According to GGA-PBEsol, CoNiTe2 in P-3m1 (+2% uniaxial strain along [0001]) has a wavenumber of the lowest-lying optical phonon at the Brillouin zone centre (negative if imaginary) of 103.1 cm-1.

According to PET-OMAD-S (machine-learned potential), InB2N3 in Cmc21 (-0.75% biaxial strain in the (100) plane) has a wavenumber of the lowest-lying optical phonon at the Brillouin zone centre (negative if imaginary) of 95.49 cm-1.

At the GGA-PBE level, SnZnO2 in R3m shows a wavenumber of the lowest-lying optical phonon at the Brillouin zone centre (negative if imaginary) of 58.47 cm-1.

At the PET-OMat-S (machine-learned potential) level, wurtzite GaN in P63mc (+1.5% biaxial strain in the (0001) plane) shows a wavenumber of the lowest-lying optical phonon at the Brillouin zone centre (negative if imaginary) of 147.8 cm-1.

According to GGA-PBE, ZrTi3O8 in P-4m2 has a wavenumber of the lowest-lying optical phonon at the Brillouin zone centre (negative if imaginary) of -125.3 cm-1, a mean high-frequency relative permittivity of 6.095, a long-wavelength index of refraction (isotropic average) of 2.469 and an optical anisotropy Δn (ne − no) of -0.141.

At the SevenNet-0 (machine-learned potential) level, SrCuTiO4 in I4mm shows a wavenumber of the lowest-lying optical phonon at the Brillouin zone centre (negative if imaginary) of -315.3 cm-1.

According to r²SCAN, CdZrO3 in R3c has a wavenumber of the lowest-lying optical phonon at the Brillouin zone centre (negative if imaginary) of 90.69 cm-1.

At the PW91 level, BaMgS2 in R-3m shows a wavenumber of the lowest-lying optical phonon at the Brillouin zone centre (negative if imaginary) of 102.8 cm-1.